formula  space group  method  remark  E<sub>mix</sub> (ref. NiY<sub>2</sub>SiO<sub>6</sub> and NiSc<sub>2</sub>SiO<sub>6</sub>, both R-3) [meV/atom]
NiYScSiO<sub>6</sub>  R3  PBEsol+U  doubtful: it includes the strain energy of another functional's geometry  8.236